DFT results

Q: What does HSE06 give for the O(i)–Hf(Si) center in α-quartz silicon(IV) oxide (charge +2, spin 1, about C1 symmetry, nucleus: O with 2 Si at 1.61 to 1.62 Å, 2.57 Å from the atom with the most spin)?
A: The isotropic ¹⁷O hyperfine coupling a is -2.20 MHz, the axial ¹⁷O hyperfine coupling b (A∥ = a + 2b) is -1.57 MHz, the quadrupole coupling eQVzz/h of ¹⁷O is -5.32 MHz, the field-gradient asymmetry η is 0.15, the net spin on the atom (in its Voronoi cell) is 0.013 electrons and the net s spin on the atom (in its PAW sphere) is 0.001 electrons.

Task: estimate the r2SCAN ΔSCF on r2SCAN+rVV10 geometries result for an F atom (bonded to C, and to Hf of the surface) of intact adsorbed hexafluoroacetylacetone (enol) on hydroxylated m-HfO2(001) slab with 7.6 bridge-bonded OH per nm² of surface (coverage 0.95 per nm²) (remark: not checked against measurements; at best metastable, as a reacted form is lower).
Answer: core-level F 1s binding-energy shift (relative to F bonded to C in gaseous Hhfac, 1.32 Å from its heavy neighbour) -0.82 eV, initial-state part of the F 1s shift (relative to F bonded to C in gaseous Hhfac, 1.32 Å from its heavy neighbour) 0.62 eV and final-state (screening) part of the F 1s shift (relative to F bonded to C in gaseous Hhfac, 1.32 Å from its heavy neighbour) -1.44 eV

Task: estimate the HSE06+D3(BJ) result for a vacant O site near the amorphous SiO2/monolayer MoS2 interface (7.5 Å into the amorphous SiO2 from interface 1, at a site bonded to 2 Si, Fermi level at the VBM of monolayer MoS2, against O2 molecules) (remark: one site in one model; not checked against measurements).
Answer: formation energy (charge +1) 7.19 eV and formation energy (charge 0) 5.75 eV

Q: What does r2SCAN+rVV10 give for HfO2:(Al,Ta) in the polar Pca2₁ phase, on 6.25% and 6.25% of cation sites respectively (clamped to the polar phase's (001) plane at 0% biaxial strain, in its own lowest orientation, one quasi-random Hf28Al2Ta2O64 cell) (remark: not checked against measurements)?
A: The energy relative to the polar Pca21 film is 0.0 meV per formula unit.

Task: estimate the RPBE//rev-vdW-DF2 result for the surface step Ni(NO)(ads) → Ni(ads) + NO(ads) on Ni2Al3(10-11) with Al termination (remark: this method puts whole depositions too far uphill; a ligand is bound by another atom than usual).
Answer: reaction energy (each species adsorbed separately) -0.99 eV

Task: estimate the r2SCAN result for the Hf(Al) defect in θ-aluminum(III) oxide (C2/m) (on the Al site with 6 O neighbours at a mean 1.93 Å, net spin 1 μB at charge 0 and 0 μB at charge -1) (remark: such energies were too low in their lab check).
Answer: vertical photoionization energy (electron release from charge -1) 2.19 eV and vertical emission energy if radiative (hole capture at charge -1) 3.37 eV

Q: What does TASK give for B substituting for C, plus added H, near the SiO2/4H-SiC(11-20) interface (2.2 Å into the 4H-SiC from interface 1) (remark: one site in one model; shallow levels aren't counted)?
A: The stable charge with the Fermi level at the VBM of 4H-SiC is 1 e and the stable charge with the Fermi level at the CBM of 4H-SiC is 0.00 e.

Q: What does ωB97M-V/SMD//B3LYP-D4 give for the AlP model cluster Al(OH)2(H2O)-PH2 at the second intermediate of its aluminum–phosphorus bond cleavage by HBr in aqueous medium (3 further explicit waters, etchant at 1 mol/L, its parts already together, a path on which the metal first binds the new group; at this point: with the bond whole and a new group other than water on the metal)?
A: The Al-P Wiberg bond order (bond to the leaving group) is 0.40, the intrinsic atomic orbital charge on the central Al is 1.21 e, the intrinsic atomic orbital charge on the leaving P is 0.21 e and the Al-Br Wiberg bond order (new bond) is 0.77.

Task: estimate the RPBE ΔSCF on r2SCAN+rVV10 geometries result for a C atom (bonded to 3 H and N; one of 4 alike) of intact adsorbed SiMe2(NMe2)2 on bare NiAl(110) (coverage 1.08 per nm²) (remark: not checked against measurements; the hole is probably overscreened in this small cell).
Answer: core-level C 1s binding-energy shift (relative to C bonded to 3 H and N in gaseous SiMe2(NMe2)2, after adding the adsorbate-free surface's work function) -0.25 eV

Q: What does ωB97M(2) with measured sublimation enthalpies give for the net reaction W(CH3)6(gas) + 6 H2O(gas) → W(solid) + 6 CO(gas) + 15 H2(gas) (remark: the same calculation in ωB97M-V missed its lab check)?
A: The reaction enthalpy at 298 K is 5.95 eV.

Q: What does HSE06 give for Si on C's site next to a vacancy of C in C (Fd-3m) (charge +1, spin 1/2, about C2h symmetry, nucleus: C with 4 C at 1.53 to 1.54 Å, 4.44 Å from the atom with the most spin, mean of 4 alike)?
A: The isotropic ¹³C hyperfine coupling a is 3.09 MHz, the axial ¹³C hyperfine coupling b (A∥ = a + 2b) is 0.86 MHz, the net spin on the atom (in its Voronoi cell) is 0.005 electrons, the net s spin on the atom (in its PAW sphere) is 0.001 electrons and the net p spin on the atom (in its PAW sphere) is 0.004 electrons.

Q: What does rev-vdW-DF2 give for the band of the bend of CH bonded to two C and two Co (mixed with the bend of NH bonded to C and two Co; bend of CH bonded to two C; the higher in wavenumber of 2 such; one mode per cell) at the reacting site after the step aniline → NHPh* + H* (aniline dissociates at a bond to H) on Co(0001) (clean) (0.8 nm² cell) (remark: such values missed their lab check in r2SCAN+rVV10; the product may have lower forms)?
A: The harmonic wavenumber is 1243 cm-1.

Q: What does r2SCAN give for an O atom (bonded to 1 In and 3 Zn; 2.57 Å from the defect) at interstitial H (charge +1; as a hydroxyl; nearest metals Zn at 2.4 Å, Zn at 2.6 Å, In at 2.7 Å, In at 2.9 Å and In at 2.9 Å) in amorphous InZnO_x (In/Zn = 2/1) (remark: not checked against measurements; a learned potential made the glass; without the cell's charged background, about 0.2 eV higher per unit of positive charge; with the core hole its sign may differ)?
A: The initial-state O 1s binding-energy shift (relative to its element's mean in the defect-free film) is 0.58 eV and the initial-state O 1s binding-energy shift (relative to the same atom without the defect) is 0.07 eV.

Task: estimate the PBEsol result for the solute W on the (0001) surface of Ru (P63/mmc) (unreconstructed, with the A step (close-packed, with a square microfacet), on the vicinal (01-19) surface with terraces 10.5 Å wide on average, between A and B steps in turn, one W per 8.1 Å of step, with W attached to the step as an adatom) (remark: converged only to about 0.04 eV).
Answer: change in the work function from the clean surface's -0.09 eV

Q: What does HISS give for C on Si's site next to interstitial F in 4H-SiC (P63mc) (on the hexagonal site of Si, net spin 1 μB at charge 0 and 0 μB at charge -1, in a metastable form at charge -1) (remark: one charge is never the lowest (negative U); the pair isn't bound at some charges; such values missed their lab check)?
A: The relaxation energy (charge 0, from the geometry of charge -1) is 1.03 eV, the Huang Rhys factor (charge 0, from the geometry of charge -1) is 24, the effective phonon energy (charge 0, along the 0/-1 configuration coordinate) is 41 meV, the relaxation energy (charge -1, from the geometry of charge 0) is 0.59 eV, the Huang Rhys factor (charge -1, from the geometry of charge 0) is 14 and the effective phonon energy (charge -1, along the 0/-1 configuration coordinate) is 37 meV.

Q: What does r2SCAN ΔSCF on r2SCAN+rVV10 geometries give for a surface Al atom (bonded to 3 N, and to O of the adsorbate; level with the adsorbate-free surface's top heavy atom; one of 2 alike) beside reacted hexafluoroacetylacetone (enol) (split into C5H2F5O2 (on Al and N) and F (on Al)) on bare AlN(10-10) (coverage 1.08 per nm²) (remark: its lab check passed, but had no case like this; its calibration, in a metal, may not carry over; other products may be lower)?
A: The core-level Al 2p3/2 binding energy (from the vacuum level of the adsorbate-free surface, calibrated to one measured line) is 78.69 eV.

Task: estimate the r2SCAN result for diffusion of the Si vacancy along the coincidence interface of tetragonal MoSi2(110) with Si-terminated 3C-SiC(111) (matched at 4:9 surface cells, rotated by 0.1°, SiC strained by -2% and -2.3%) (remark: this method missed its lab check; an idealized interface).
Answer: migration barrier in the easiest direction minus the bulk's, plus the segregation energy -0.19 eV

Q: What does HSE06 ΔSCF give for an O atom (bonded to 2 Al at 1.72 to 1.83 Å and 1 Zn at 1.92 Å; 0.6 Å into the amorphous Al2O3 from the interface) in a stack of non-crystalline Al2O3 layer over a non-crystalline In3GaZn2O8 underlayer (remark: atoms' shifts narrowly missed their lab check; one small model of the interface)?
A: The core-level O 1s binding-energy shift (relative to the mean line inside the amorphous Al2O3) is -0.50 eV.

Q: What does ωB97M-V/SMD//B3LYP-D4 give for the aqueous cleavage of the Si-N bond of Si(NH2)F2-NHSiH3 (a cluster model of silicon nitride) by HF with H3PO4 (3 further explicit waters, etchant at 1 mol/L, its parts already together, associative path) (remark: this method missed its lab check)?
A: The electronic energy of the reactant complex relative to the separated reactants is -30.1 kJ/mol, the electronic energy of the first intermediate relative to the separated reactants (adduct) is -111.1 kJ/mol, the electronic energy of the second transition state relative to the separated reactants (Si-F forms and 2 H transfers) is -78.3 kJ/mol, the electronic energy of the second intermediate relative to the separated reactants (adduct) is -117.8 kJ/mol, the electronic energy of the third transition state relative to the separated reactants (2 H transfers) is -103.7 kJ/mol and the electronic energy of the third intermediate relative to the separated reactants (adduct) is -193.1 kJ/mol.

Q: What does HSE06 on r2SCAN geometries give for an O atom (bonded to 1 In and 2 Ga; 3.88 Å from the defect) at interstitial H (charge +1; as a hydroxyl; nearest metals Ga at 2.4 Å, In at 2.8 Å, Ga at 2.8 Å, In at 3.0 Å and Ga at 3.1 Å) in amorphous InGaO_x (In/Ga = 1/2) (remark: such values missed their lab check; a learned potential made the glass)?
A: The quadrupole coupling C_Q of ¹⁷O is 6.27 MHz.

Task: estimate the rev-vdW-DF2 result for the band of the umbrella of CH3 bonded to C (3 modes per cell) at the reacting site before the step O-SiH2(NHtBu)* + H2O → O-SiH2(OH)* + tBuNH2 (earlier: SiH2(NHtBu)2 binds at O-H and loses NHtBu as tBuNH2) on amorphous InGaZnO4 surface with 6.9 OH groups per nm² (1.2 nm² cell) (remark: not checked against measurements; one small patch, and a learned potential made the glass).
Answer: infrared intensity (per cell, field normal to the surface) 11 km/mol

Q: What does r2SCAN give for an O atom (bonded to 4 Ga; to 3 Ga without the defect; 2.89 Å from the defect) at an O vacancy holding one H (charge -1; as H on metal; the missing O was bonded to 1 In and 2 Ga; nearest metals Ga at 1.7 Å, In at 1.9 Å, Ga at 2.1 Å, Ga at 3.1 Å and Ga at 3.6 Å) in amorphous InGaO_x (In/Ga = 1/5) (remark: not checked against measurements; a learned potential made the glass; metals trap two of the electrons, and in HSE06 such forms are almost never as stable as charge +1; without the cell's charged background, about 0.2 eV higher per unit of positive charge; with the core hole its sign may differ)?
A: The initial-state O 1s binding-energy shift (relative to its element's mean in the defect-free film) is 0.67 eV and the initial-state O 1s binding-energy shift (relative to the same atom without the defect) is 0.67 eV.

Q: What does r2SCAN ΔSCF give for the Ga(i)–In(Ga) center in hexagonal gallium mononitride (charge +3, atom: In with 4 N at 2.09 to 2.19 Å, part of the defect) (remark: such values missed their lab check, which had only other elements)?
A: The core-level In 3d binding-energy shift (relative to In on Ga's site at charge 0) is 1.27 eV, the initial-state part of the In 3d shift (relative to In on Ga's site at charge 0) is 1.28 eV and the final-state (screening) part of the In 3d shift (relative to In on Ga's site at charge 0) is -0.01 eV.

Q: What does harmonic transition-state theory on optB88-vdW//rev-vdW-DF2 give for the dissociation of adsorbed NH2N into adsorbed NH2 and N on Ir(100) (remark: the same calculation in rev-vdW-DF2 missed its lab check on barriers)?
A: The log10 of the forward rate constant in s⁻¹ (200 °C) is 7.0, the log10 of the forward rate constant in s⁻¹ (300 °C) is 7.9, the log10 of the forward rate constant in s⁻¹ (400 °C) is 8.5 and the log10 of the backward rate constant in s⁻¹ (300 °C, per site at unit coverages) is -2.0.